NaBC (space group P-6m2, #187) by AM05 -> K0 138 GPa
BiSbTe3 (space group Pmn21, #31), isolated sheet, 2 layers by rVV10 -> valence band maximum below the vacuum level 4.99 eV
Nb2Sn (001) (space group I4/mmm, #139), 13.6 Å film by r2SCAN+SOC -> work function 3.60 eV
Sr2MoO5 (space group C2/m, #12), vanadium atom occupying a Mo lattice site, 1 in 4 by r²SCAN -> a 12.63 Å, b-axis length 6.157 Å, c-axis length 7.111 Å, doped-site bond distance d_avg, averaged over the 4 nearest neighbours 1.720 Å, per-atom volume change ΔV/V0 -2.047 %
Sc3Ge4 (space group Cmcm, #63), neutral Ge vacancy (next to 2 Ge and 7 Sc), 42-atom cell, Ge-rich by r²SCAN -> formation energy 1.63 eV
V8Ni (100) (space group I4/mmm, #139), 4.3 Å film by HSE -> theoretical Eg 0.00 eV
CaCoNiGe2 (space group I-4m2), (100) surface, 4.0 Å film by r2SCAN+rVV10 -> electronic density of states near the Fermi level (within about 0.2 eV) 0.617 states/eV per atom, spin polarisation in the vicinity of the Fermi level -18.65 %, largest atomic spin magnetic moment 1.790 μ_B
Ti6Al2C (111) (space group Fm-3m, #225), 9.4 Å film by GGA-PBEsol -> work function 4.35 eV